DFT results

When the (1 0 0) surface of LaNiAgSi2 (P4/nmm) (slab thickness = 6.3 Å) is calculated with hybrid DFT (HSE06) (remark: doubtful: it includes the strain energy of another functional's geometry), the specific surface energy is 1.5 J m-2.
We ran hybrid DFT (HSE06) on the (0 1 0) surface of FeSeS (P2_1/c) (slab thickness = 8.3 Å) and found that its specific surface energy is 1.1 J m-2.
When the (1 0 0) surface of YScAg4 (Cmmm) (slab thickness = 10.2 Å) is calculated with DFT (r2SCAN), the specific surface energy is 1.1 J m-2.
When the (0 0 1) surface of MoCo3 (Pmmn) (slab thickness = 8.8 Å) is calculated with DFT (r2SCAN) (remark: doubtful), the specific surface energy is 2.8 J m-2.